Task: estimate the vdW-DF-cx result for ordered CdSnP₁.₅Sb₀.₅ in #5 (+1.5% isotropic strain within the (010) plane) (remark: doubtful: the gap is so narrow that the bands may be crossed or inverted).
Answer: calculated E_g 0.05 eV

Q: What does mBEEF give for Y3PdAg2 in P4/mmm?
A: The heat of formation is -0.63 eV/atom.

Q: What does PBEsol+D3(BJ)-ATM give for MgB₂GeN₄ in #121 (at 16 gigapascals) (remark: without LO-TO splitting)?
A: The highest phonon wavenumber at q = 0 (without LO–TO splitting) is 984 1/cm.

Task: estimate the r²SCAN result for Cs₄AuLiAs₂ in #12.
Answer: atomic volume 36.6 A^3/atom

Q: What does rSCAN give for Al₆PAs₄Sb in #156?
A: The heat of formation is -0.57 eV/atom.

Task: estimate the r²SCAN result for Y2RuPdZn in Imm2.
Answer: atomic volume 20.2 A^3/atom

Q: What does GGA-PBEsol give for Ba₂Ca₃Bi₂O₂ in #115?
A: The conduction-band effective mass is 0.14 m₀.

Q: What does GGA-PBEsol give for Mn2BiS in C2/m?
A: The magnetic moment is 1.65 μB/atom.

Task: estimate the MACE-MPA-0 (machine-learned potential) result for Li₂ZnGeTe₄ in #121.
Answer: atomic volume 30.4 A^3/atom

Task: estimate the GGA-PBEsol result for NiPtBr₆ in #148 (remark: not the ground state).
Answer: frequency of the lowest Γ-point optical mode (negative values denote imaginary frequencies) 48.39 1/cm

Task: estimate the r²SCAN result for CaBePH in #156.
Answer: calculated E_g 1.46 eV

Task: estimate the optB88-vdW result for K₄H₄TeSSe₂ in #8.
Answer: conduction-band effective mass 0.36 m₀

Task: estimate the GGA-PBEsol result for Hg₃BeSeTe₃ in #25.
Answer: compression modulus 48 GPa

Task: estimate the MACE-MPA-0 (machine-learned potential) result for Nb₈Ag₃Pd in #12.
Answer: G_Hill 58.63 GPa, modulus of elasticity (Hill average) 156.6 GPa, highest Γ-point phonon frequency of the simulation cell 198.3 1/cm, mixing energy relative to Nb₂Pd and Nb₂Ag in the Fmmm structure 7.278 meV per atom, Poisson's ratio (Hill) 0.335 and longitudinal wave speed c_L in a polycrystal 5.083 km/s

Task: estimate the PBE0-1/3 result for LiAgPb2Br6 in R3.
Answer: calculated E_g 5.16 eV

Task: estimate the GGA-PBEsol result for VGaF3 in Pm-3m.
Answer: magnetic moment 0.00 μB/atom